Calculated properties

Within RPBE//rev-vdW-DF2, AlCl adlayer/Al-terminated D0₂₃-ZrAl3(110) (1.47 nm² cell) (remark: not checked against measurements) is found to have an average adsorption energy per adsorbate at a coverage of 9.5 nm⁻² (negative if bound) of -1.36 eV.